Simulation summary

* a-SiO2 (4.1 OH/nm²), reaction O-H* + SiH(NMe2)3 → O-Si(NMe2)3* + H2 (SiH(NMe2)3 = tris(dimethylamino)silane), 1.45 nm² cell, gas at 10 Pa: transition-state theory on HSE06-D3(BJ)//r2SCAN+rVV10 (remark: r2SCAN+rVV10 missed its lab check on sticking probabilities; one patch of a glass that a learned potential made; the slab has a lower form; with estimated vibrations) log10 of the net rate per site in s⁻¹ at 150 °C, ignoring competing reactions -9.2, log10 of the net rate per site in s⁻¹ at 250 °C, ignoring competing reactions -8.1, log10 of the net rate per site in s⁻¹ at 350 °C, ignoring competing reactions -7.3, log10 of the net rate per site in s⁻¹ at 450 °C, ignoring competing reactions -6.8